(001)-oriented MoPt2-type Ni2V surface, 18.8 Å thin film by PBEsol → electron work function 5.0 eV
Sb4S3Te3 (Cm, No. 8), two-dimensional crystal, 3-layer by rev-vdW-DF2 (remark: doubtful) → E_vac − E_VBM 5.8 eV
SrH2 (Fm-3m), (111) surface, 10.2 Å film by PBE+D4 → E_vac − E_VBM 4.1 eV
HgCdSSe (P3m1, No. 156), antimony substituting for selenium, substitution level 1/9 by PBEsol → unit cell dimension a 4.235 angstrom, unit-cell edge length c 6.979 angstrom, ⟨d⟩ from the doped site to its 4 NNs 2.729 angstrom, volume change per atom 0.929 %
Sb6Se2Te7 (C2/m, No. 12), two-dimensional crystal, 1-layer by PET-OMat-S+D3(BJ) (machine-learned potential) → energy of cleavage 0.4 J/m²
(11-20)-oriented BiTlSeTe surface (R3m, No. 160), 6.5 Å thin film by PET-OMAD-S (machine-learned potential) → E_surf 0.5 J/m²
hcp Mg (P63/mmc) by PBE (remark: doubtful) → N(E) within ~0.4 eV of EF 0.367 states/eV per atom
(10-10)-oriented AlNiZr surface (P-62m, No. 189), 17.7 Å thin film by PBEsol → E_surf 2.3 J/m²
(100)-oriented La4N3H3 surface (P2/m, No. 10), 12.0 Å thin film by PBEsol → E_vac − E_VBM 4.0 eV
FeB (Pnma), (001) surface, 5.9 Å film by PBEsol → N(E) within ~0.2 eV of EF 0.605 states/eV per atom, electron spin polarization in an energy window around EF -51.62 %, max. atomic spin moment ms 1.899 μB
PtSnSe4 (Imma, No. 74) by PET-OMat-S (machine-learned potential) → V/N 26 Å³/atom
(010)-oriented PdPtSi2 surface (Pmc2_1, No. 26), 12.0 Å thin film by r²SCAN+SOC → computed band-gap energy 0.0 eV
MnP2SnSe4S2, sheet by r²SCAN → magnetization M 0.5 μ_B/atom
(11-20)-oriented Si3C surface (P3m1, No. 156), 6.8 Å thin film by r²SCAN+D4 → E_vac − E_VBM 4.9 eV
(001)-oriented TaAlO4 surface (C2/m, No. 12), 12.4 Å thin film by PBE → avg. NN distance rNN 1.876 angstrom, film thickness (nucleus to nucleus) 10.83 angstrom, minimum interatomic distance 1.806 angstrom
FeGeNi4O8 (F-43m, No. 216) by PBE (remark: not the ground state) → electron spin polarization in an energy window around EF 32.31 %
Sb2Te3, sheet by LDA → E_vac − E_VBM 5.0 eV
LuAuGe (P63mc) by r²SCAN (remark: doubtful) → N(E) within ~0.2 eV of EF 0.113 states/eV per atom
(010)-oriented Ta2O5 surface (Cmmm, No. 65), 6.5 Å thin film by PBE → E_vac − E_VBM 5.6 eV
SnPbSSe (P3m1, No. 156) by PET-OMAD-S (machine-learned potential) → compression modulus 30 GPa
Al2Cu3Ni3 (P-4m2, No. 115), gold substituting for nickel (site 2 of 3), substitution level 1/12 by r²SCAN → substitutional energy 0.6 eV
VTiW2S5Te3 (Cm, No. 8) by r²SCAN+D3(BJ) → V/N 21 Å³/atom
Cu2SeBr (R3m, No. 160) by PBE+D3 → V/N 22 Å³/atom
(010)-oriented FeB-type TiSi surface, 7.3 Å thin film by PBE → avg. NN distance rNN 2.455 angstrom, film thickness (nucleus to nucleus) 5.679 angstrom, minimum interatomic distance 2.367 angstrom
BaB6 (R-3m), neutral O interstitial, under +3% of biaxial strain in the (111) plane, 28-atom cell by PBEsol → largest host-atom relaxation distance 0.379 angstrom
SnGeS2 (Cm), (010) surface, 7.7 Å film by WC (remark: doubtful: it includes the strain energy of another functional's geometry) → E_surf 0.3 J/m²
L10 PtZn (P4/mmm) by PBEsol → N(E) within ~0.4 eV of EF 0.213 states/eV per atom
W2Se3Te (Pmn2_1, No. 31), two-dimensional crystal, 2-layer by LDA (remark: doubtful) → electron effective mass 0.46 m_0
Cd2AlGa3S8 (C2) by r²SCAN → theoretical density 3.738 g/cm3, avg. NN distance rNN 2.312 angstrom, unit cell dimension a 7.917 angstrom, lattice parameter b 10.17 angstrom, unit-cell edge length c 7.917 angstrom, lattice angle β of the conventional cell 90.01 °
Ru2PSb (Pmn2_1, No. 31), selenium substituting for phosphorus, dopant: Se, 25% by PBE (remark: doubtful: the average over energy may be far from the value at the Fermi level itself, and can even change the other way) → N(E) within ~0.4 eV of EF 0.615 states/eV per atom
(100)-oriented tetragonal GeO2 surface, 11.2 Å thin film by PBE → avg. NN distance rNN 1.875 angstrom, film thickness (nucleus to nucleus) 10.92 angstrom, minimum interatomic distance 1.836 angstrom
Sb4As3Br3 (C2/m, No. 12), two-dimensional crystal, 1-layer by PBE+D3(BJ) → energy of cleavage 0.4 J/m²